Calculated properties

α-quartz SiO2, hydrogen–aluminum complex (H_i–Al_Si), charge 0, atom: Al with 4 O at 1.69 to 1.89 Å, part of the defect / r²SCAN / Bader charge of Al (ground state): 2.49 e
an N dangling bond (backed by three Ga) with added H near the interface of Al2O3 on GaN(0001), 1.2 Å into the GaN from interface 2, the N face, (000-1), of GaN against Al2O3 / r²SCAN (remark: one site in one model; shallow levels aren't counted; a lower structure may be missing) / stable charge across the gap of GaN: 0.00 e
nitrided SiO2 on the (0001) and (000-1) faces of 4H-SiC, Si atom (bonded to 2 O at 1.61 to 1.82 Å and 2 N at 1.71 to 1.73 Å; 2.4 Å from the defect's centre; 1.6 Å into the amorphous SiO2 from the interface at the Si face (0001) of 4H-SiC) at an O vacancy (charge +2; 3.0 Å into the amorphous SiO2 from the interface at the Si face (0001) of 4H-SiC) in a stack / r2SCAN ΔSCF on HSE06 geometries (remark: atoms' shifts narrowly missed their lab check; one small model of the interface; the frozen core made Si's shifts 12% too large in test molecules) / core-level Si 2p binding-energy shift (relative to the same atom without the defect): 1.93 eV
Ni–Tc pair (neutral atoms, isolated), lowest electronic state found, head-on collision, by centre-of-mass energy / scalar-relativistic r2SCAN (remark: not checked against measurements; r2SCAN's free Tc atom has a configuration that isn't the lowest in CCSD(T)) / distance of closest approach (at 1 eV): 1.663 Å / distance of closest approach (at 3 eV): 1.591 Å / distance of closest approach (at 10 eV): 1.440 Å / distance of closest approach (at 30 eV): 1.248 Å / distance of closest approach (at 100 eV): 1.016 Å / distance of closest approach (at 300 eV): 0.805 Å
polar dissociation of an isolated AsOBr molecule to AsO⁺ and Br⁻ by electron impact / CCSD(T)//ωB97X-D3(BJ) (remark: not checked against measurements) / thermochemical threshold energy at 0 K: 7.79 eV
bixbyite In2O3 [#206], hydrogen incorporated on the oxygen sublattice (HO), charge +1 / HSE (remark: rough, as an atom is too loosely held to be harmonic) / on-site force constant of H (softest direction): 1.5 eV/Å² / on-site force constant of H (intermediate direction): 2.3 eV/Å² / on-site force constant of H (stiffest direction): 4.3 eV/Å²
atomic H adsorbed on bare β-Si3N4(10-10), coverage 0.76 per nm² / r2SCAN+rVV10 / deformation energy of the surface: 0.98 eV / interaction energy of the deformed adsorbate and surface: -4.85 eV / nonlocal dispersion term of the adsorption energy: 0.01 eV / zero-point energy change on adsorption: 0.24 eV / highest harmonic wavenumber of the adsorbate: 2229 cm-1
m-phase ZrO2 (P21/c) containing calcium at 3.12% and tantalum at 6.25% of all cations, stress-free, one quasi-random Zr29Ta2CaO64 cell / r²SCAN (remark: not checked against measurements) / calculated band gap (counting any defect levels): 4.02 eV